{"formula": "In5P3Sb2", "sg": "Imm2", "case": "(100) surface, 6.5 Å film", "xc": "DFT-PBEsol", "calculated smallest valence-to-conduction band gap at the same k-point [eV]": 0.602}